r²SCAN+rVV10 run on single Ru adatom on Mo(110) with In in a quarter of its top layer (remark: the added element's arrangement is assumed) finished: ΔEex (exchange with a surface atom) = -0.653 eV
r²SCAN+rVV10 run on a single Ru adatom on Cu(100) finished: ΔEex (exchange with a surface atom) = -0.702 eV
DFT (PBEsol) run on single Cu adatom on Ru(0001) with Sb in a quarter of its top layer (remark: the added element's arrangement is assumed) finished: ΔEex (exchange with a surface atom) = -0.732 eV
RPBE run on single Mo adatom on Co(0001) with Au in a quarter of its top layer (remark: functionals disagree on its spin; the added element's arrangement is assumed) finished: ΔEex (exchange with a surface atom) = -1.280 eV